Calculated properties

According to r2SCAN+rVV10, Ag2Mn2TiSe6 [P-31m] has a magnetic moment of 0.73 μB/atom.
At the r2SCAN level, the In2MnZr2Se6(110) surface [#12] (10.9 Å thick layer) shows a magnetic moment of 0.45 μB/atom.
According to PBEsol, the Nb2Mn3Al(10-10) surface [#194] (8.3 Å thick layer) has a magnetic moment of 0.41 μB/atom.
According to LDA+U, the FeNb2O6(001) surface [#12] (11.9 Å thick layer) has a magnetic moment of 0.44 μB/atom.
At the PBEsol level, the Ni2P2O7(110) surface [#12] (5.0 Å thick layer) (remark: not the ground state) shows a magnetic moment of 0.36 μB/atom.
According to PBEsol, the (101) surface of ThCr2Si2-type LaCo2P2 [I4/mmm] (3.5 Å film) has a magnetic moment of 0.12 μB/atom.
At the LDA level, the UAl3(111) surface [#221] (12.2 Å thick layer) (remark: not the ground state; doubtful) shows a magnetic moment of 0.46 μB/atom.
At the HSE06 level, La3Mn4Sn4 [#71] (remark: not the ground state) shows a magnetic moment of 1.55 μB/atom.
At the LDA+SOC level, a (0001) slab of Fe (roughly 8 Å in thickness, outermost Fe sites occupied by Ag) shows a magnetic moment of 0.26 μB/atom.
At the r2SCAN+rVV10 level, ScCrO3 [Pnma] (remark: not the ground state) shows a magnetic moment of 0.60 μB/atom.
According to r2SCAN, the VCrFeSi(110) surface [#216] (8.0 Å thick layer) (remark: doubtful) has a magnetic moment of 0.58 μB/atom.
According to rVV10, IrCo [#141] has a magnetic moment of 0.34 μB/atom.
At the LDA level, ScZr4Co5 [#123] shows a magnetic moment of 0.00 μB/atom.
At the HSE06 level, the (001) surface of VNbO4 [P2/c] (5.0 Å film) shows a magnetic moment of 0.33 μB/atom.
According to r2SCAN, the (10-11) surface of corundum-type V2O3 [R-3c] (6.0 Å film) has a magnetic moment of 0.80 μB/atom.
At the r2SCAN level, the La3FeAu(010) surface [#12] (5.7 Å thick layer) shows a magnetic moment of 0.09 μB/atom.